Computed values

Calculations on the ScZrIrAg(110) surface (space group F4̄3m) (4.7 Å thin film) with r2SCAN+SOC yield an E_vac − E_F of 3.70 eV.
With DFT (LDA), we obtain for the Ir₅Rh₄(010) surface (space group Immm) (8.1 Å thin film) an E_vac − E_F of 4.63 eV.
With r2SCAN+SOC, we obtain for the Au₂AgIn(100) surface (space group I4̄m2) (10.2 Å thin film) an E_vac − E_F of 4.47 eV.
With AM05, we obtain for the Ag₃Cu₂(101) surface (space group P4/nmm) (11.2 Å thin film) an E_vac − E_F of 4.12 eV.
With r2SCAN+rVV10, we obtain for the Zr₄N₅(001) surface (space group C2/m) (6.8 Å thin film) an E_vac − E_F of 3.63 eV.
Calculations on a (110) film of Sc2RuIr (about 9 Å thick, with Pt for the outermost Ir) with hybrid DFT (HSE06) yield an E_vac − E_F of 4.16 eV.
With r2SCAN+rVV10, we obtain for the ScIrCoIn(110) surface (space group F4̄3m) (4.4 Å thin film) an E_vac − E_F of 3.77 eV.
Calculations on the CaNi₂Ga(101̄0) surface (space group P6₃/mmc) (7.1 Å thin film) with vdW-DF3-opt1 yield an E_vac − E_F of 3.70 eV.